Computed values

According to DFT-r2SCAN, SrSiH (R$\bar{3}$m) has a real part ε$_1$ of the complex permittivity for 633 nm light of 8.3 and an ε$_2$ at 633 nm of 6.7.
According to DFT-r2SCAN, Mg$_2$AuAl$_3$ (P6$_3$/mmc) has a real part ε$_1$ of the complex permittivity for 633 nm light of -17 and an ε$_2$ at 633 nm of 35.
At the DFT-r2SCAN level, Au$_4$Si (C222$_1$) shows a real part ε$_1$ of the complex permittivity for 633 nm light of -8.2 and an ε$_2$ at 633 nm of 33.
At the DFT-r2SCAN level, TiTa$_2$W$_8$ (C2/m) shows a real part ε$_1$ of the complex permittivity for 633 nm light of -1.4 and an ε$_2$ at 633 nm of 24.
According to DFT-r2SCAN, SnGe4Se5 (C2/m) has a real part ε$_1$ of the complex permittivity for 633 nm light of 19 and an ε$_2$ at 633 nm of 58.
At the DFT-r2SCAN level, Ta2IrPd6 (C2/m) shows a real part ε$_1$ of the complex permittivity for 633 nm light of 3.1 and an ε$_2$ at 633 nm of 26.
According to DFT-r2SCAN, Ba$_4$Pt$_3$Ga (Pmm2) has a real part ε$_1$ of the complex permittivity for 633 nm light of 3.5 and an ε$_2$ at 633 nm of 14.
At the DFT-r2SCAN level, Mg$_6$Rh$_5$ (Immm) shows a real part ε$_1$ of the complex permittivity for 633 nm light of -7.1 and an ε$_2$ at 633 nm of 16.
According to DFT-r2SCAN, ScAu$_4$Al$_3$ (R$\bar{3}$m) has a real part ε$_1$ of the complex permittivity for 633 nm light of -8.0 and an ε$_2$ at 633 nm of 20.
At the DFT-r2SCAN level, NiPdAs$_4$ (P2$_1$/c) shows a real part ε$_1$ of the complex permittivity for 633 nm light of 12 and an ε$_2$ at 633 nm of 34.
According to r²SCAN+rVV10, La$_2$Sn$_3$Bi$_3$ (Pmmm) has a real part ε$_1$ of the complex permittivity for 633 nm light of -10 and an ε$_2$ at 633 nm of 22.
At the DFT-r2SCAN level, In$_3$Ga$_8$Sn (R3m) shows a real part ε$_1$ of the complex permittivity for 633 nm light of -52 and an ε$_2$ at 633 nm of 17.